Simulation summary

Formula  Symmetry  Method  E$_{form}$ [eV per atom]
La2MgSi2  P4/mbm  r2SCAN+rVV10  -0.73
Ni$_3$Si$_8$O$_{19}$  P1, triclinic  r2SCAN+U  -2.65